DFT results

compound, space group, system, functional, result
InGa2Bi3, P3m1, -1.6% biaxial strain in the (0001) plane, PBEsol, electronic DOS in a window of about ±0.2 eV centered on the Fermi energy 0.124 states/eV per atom; E_strain 3.963 meV per atom; avg. in-plane stress (+ = tension) -1.233 GPa
Li4Na2HgPb, P4/mmm, -, PET-OMAD-S (machine-learned potential), incompressibility 21 GPa